First-principles data

HfSnSi₂O₈ (space group C2/m) was studied in r²SCAN, where its directionally averaged hole effective mass (harmonic mean) equals 1.516 m₀, its Hill shear modulus equals 142.4 GPa, its Young's modulus (Voigt–Reuss–Hill average) equals 362.3 GPa, its Hill-averaged Poisson ratio equals 0.272 and its polycrystalline longitudinal elastic wave velocity v_l equals 8.255 km s⁻¹. BeCN₂ (space group I4̄m2) was studied in GGA-PBEsol (remark: doubtful), where its mean κ_lat (T = 300 K) equals 57.12 W/m-K, its κ_L (⊥ c, 300 K) equals 63.02 W/m-K, its c-axis phonon thermal conductivity κ_ph at T = 300 K equals 45.31 W/m-K and its average κ_L at 300 K (isotopically pure) equals 57.25 W/m-K. Al2Se5 (space group I4/m) was studied in DFT-LDA, where its computed energy band gap equals 1.65 eV. ordered AlAs₀.₂₅P₀.₇₅ (space group P3m1) was studied in PET-OMat-S (machine-learned potential), where its c44 equals 37.53 GPa, its Hill-averaged Poisson ratio equals 0.259, its H_V (empirical estimate) equals 6.706 GPa, its polycrystalline longitudinal elastic wave velocity v_l equals 7.159 km s⁻¹, its transverse elastic wave velocity in the polycrystal equals 4.085 km s⁻¹ and its elastic Debye temperature θ_D equals 486.0 K. Zn₂Si₂PAs₃ (space group C2) (+1% equibiaxial strain in (001)) was studied in GGA-PBEsol, where its atomic volume equals 20.9 Å³/atom. the hafnium rhenium platinum selenide HfRePtSe₆ (space group P3m1) (at the lattice parameters of HfZrPtSe₆) was studied in mBEEF, where its net magnetic moment μ equals 0.29 μB per atom. Within GGA-PBEsol, Na3H2At (space group I4/mmm) (+2% biaxial strain in the (001) plane, other dimensions held) is found to have a static relative permittivity of 11.4. Within PET-OMAD-S (machine-learned potential), TiTaVRh intermetallic (space group F4̄3m) (remark: without LO-TO splitting) is found to have a maximum zone-center phonon frequency (no LO-TO splitting) of 242 cm⁻¹. Within GGA-PBEsol, PdSeO₄ (space group C2/c) (uniaxial [100] strain of +1.2%) is found to have a strain energy per atom of 0.119 meV per atom and a uniaxial stress σ (positive in tension) of 0.208 GPa. Within r²SCAN, HgCdSeTe (space group Pm) (uniaxial [001] strain of -0.8%) is found to have a lowest zone-center optical phonon frequency (negative if imaginary) of 16.71 cm⁻¹. Within r2SCAN50, KCsSeS (space group P3m1) is found to have a computed E_g (direct) of 4.818 eV. NbRu3 (space group I4/mmm) (on the lattice of NbAl3) was studied in HSE, where its computed energy band gap equals 0.00 eV. In the lab, unstrained NbRu3 (phase not stated) shows a band gap of 0 eV (a metal, no gap). GeTe2 (space group P-3m1) (on the lattice of SiTe2) was studied in r2SCAN+rVV10, where its lowest zone-center optical phonon frequency (negative if imaginary) equals 77.00 cm⁻¹. Within HSE, the calcium silver selenide CaAg₂Se₂ (space group P3̄m1) is found to have a formation energy per atom of -0.99 eV atom⁻¹. Within r²SCAN, the hafnium titanium tin carbide HfTiSn₂C₄ (space group P3m1) (-3% equibiaxial strain in (112̄0)) is found to have a strain energy per atom of 22.92 meV per atom and a mean biaxial stress (tension positive) of -7.740 GPa. Within HISS, HgNa₂SiS₄ (space group I4̄2m) (at the lattice parameters of Na₂HgSiSe₄) is found to have a computed energy band gap of 2.29 eV. SiH₃I (space group Pmn2₁) was studied in r2SCAN+D3(BJ), where its computed energy band gap equals 3.81 eV. Within HSE, sphalerite ZnTe (uniaxial [111] strain of +1.6%, laterally clamped) is found to have a computed energy band gap of 2.12 eV. As measured, unstrained ZnTe (sphalerite, F-43m) has a band gap of 2.25 eV (at Γ). B₃P₂Sb (space group P3m1) (-0.5% equibiaxial strain in (0001)) was studied in HSE, where its computed E_g (direct) equals 2.451 eV, its strain energy per atom equals 0.863 meV per atom and its mean biaxial stress (tension positive) equals -1.926 GPa. NaBiHf2O6 (space group Imm2) (+1% uniaxial strain along [001]) was studied in HISS+SOC, where its computed E_g (direct) equals 4.825 eV, its strain energy per atom equals 0.662 meV per atom and its uniaxial stress σ (positive in tension) equals 1.693 GPa. Mo₃WSSe₇ (space group P3m1) (P = 4.5 GPa) was studied in Hartree-Fock (remark: doubtful: the k-mesh, or the interpolation on it, may be too coarse), where its computed E_g (direct) equals 4.136 eV. ordered Mg₀.₆Zn₀.₄Se (space group I4̄m2) was studied in HSE, where its ρ equals 3.968 g/cm^3, its avg. NN distance r_NN equals 2.526 Å, its cell parameter a equals 4.128 Å, its c-axis lattice parameter equals 29.40 Å and its average of the 4 shortest interatomic distances from the Zn site equals 2.487 Å. Within SevenNet-l3i5 (machine-learned potential), V₄Rh intermetallic (space group I4/m) (at the lattice parameters of Ta₄Rh) (remark: doubtful: it relaxed to a cell whose proportions differ from the given one's by over 8%) is found to have a lowest zone-center optical phonon frequency (negative if imaginary) of -99.96 cm⁻¹. Zr₂VAl₃ intermetallic (space group R3̄m) (uniaxial [0001] strain of +1.2%) was studied in PET-OMat-S (machine-learned potential), where its lowest zone-center optical phonon frequency (negative if imaginary) equals 112.7 cm⁻¹.